Compound, Symmetry, Case, Theory, Remark, Result
NbAs, "P6₃/mmc, #194", -, PET-OMAD-S (machine-learned potential), -, formation energy -0.47 eV/atom
WSe2, -, sheet, DFT (r2SCAN), -, average in-plane Young's modulus Y2D 123.3 N/m
ZrTiTe4, Cmc21, -, optB88-vdW, doubtful: it includes the strain energy of another functional's geometry, formation energy -0.61 eV/atom
Ca2FeMoAs4, P-4m2, at 6 GPa, DFT (r2SCAN), -, N(E) within ~0.2 eV of EF 0.337 states/eV per atom; spin polarisation near the Fermi level 20.87 %; largest single-site spin moment (m_max) 2.563 μB